Simulation summary

| Compound | Space group | Method | Remark | ΔH_mix relative to PbCdSnSe3 (Imm2) and PbMgSnSe3 (Imm2) [meV/atom] |
|---|---|---|---|---|
| monoclinic Sn2CdMgPb2Se6 | C2 | r2SCANh | doubtful: it includes the strain energy of another functional's geometry | -0.988 |